Computed values

When BiNO$_{2}$F$_{6}$ (space group Cmmm) (pressurized to 6 GPa) is calculated with HSE06+D3 (remark: without LO-TO splitting), the highest zone-center phonon is 2616 cm-1.

When OsBeSi (space group I4mm) is calculated with PET-OMat-S (machine-learned potential) (remark: without LO-TO splitting), the highest zone-center phonon is 557 cm-1.

We ran PBEsol on ordered ZnS$_{0.5}$Se$_{0.25}$Te$_{0.25}$ (space group P3m1) (remark: without LO-TO splitting) and found that its highest zone-center phonon is 328 cm-1.

We ran HSE12s on ordered Ba$_{0.5}$Sr$_{0.5}$F (space group R$\bar{3}$m) ((0001) biaxial strain, ε = +1.5%) (remark: without LO-TO splitting) and found that its highest zone-center phonon is 281 cm-1.